Simulation summary

MS2 gives tetragonal Sc2Ru4GaIn (No. 123) a calculated Eg of 0.00 eV.
optB88-vdW gives RuCo2NiPtAl5 (Amm2) a D(E) averaged from about 0.2 eV below to about 0.2 eV above EF of 0.445 states/eV per atom.
ωB97X predicts that TiSnPtS6 (P3m1) (-0.8% biaxial strain in the (0001) plane) has a calculated lowest direct bandgap of 5.585 eV.
r²SCAN+rVV10 predicts that monoclinic PdPtCu2O4 (No. 10) (-3% uniaxial strain parallel to [001]) has a D(E) averaged from about 0.2 eV below to about 0.2 eV above EF of 0.624 states/eV per atom.
HSE gives rhombohedral AsNi2GaO6 (No. 146) a net spin moment of 0.00 μ_B/atom.
mBEEF gives IrCo3Pt (R3m) (remark: doubtful: it includes the strain energy of another functional's geometry) an E_f of -0.05 eV/atom.
SevenNet-0 (machine-learned potential) gives 9R-barium germanate a bulk modulus B0 of 103 GPa.
HSE06+D3 gives trigonal sulphur (No. 154) ((11-20) in-plane biaxial strain of +1.5%) (remark: doubtful) an electron effective mass of 0.90 m₀.
r²SCAN gives Cs2NaInCl6 (Fm-3m) a ν (Hill average) of 0.255, a longitudinal acoustic velocity (polycrystalline average) of 3.410 km s⁻¹, a polycrystalline transverse sound velocity of 1.957 km s⁻¹ and a ΘD (elastic) of 209.3 K.
MACE-MPA-0 (machine-learned potential) gives tetragonal CrPt9Ag2 (No. 123) a bulk modulus B0 of 203 GPa.
DFT-LDA gives Cu2SiSe3 (Cc) a volume of 20.4 A^3/atom.
r²SCAN predicts that C15b MgLaNi4 ((001) in-plane biaxial strain of -1.5%) has a density of 7.568 g cm⁻³, a mean nearest-neighbor separation of 2.578 Å, a minimum distance from Mg to its nearest neighbors of 2.890 Å, a first-shell Mg bond distance (max.) of 3.050 Å and a perpendicular strain ε⊥ along the (001) normal of 1.750 %.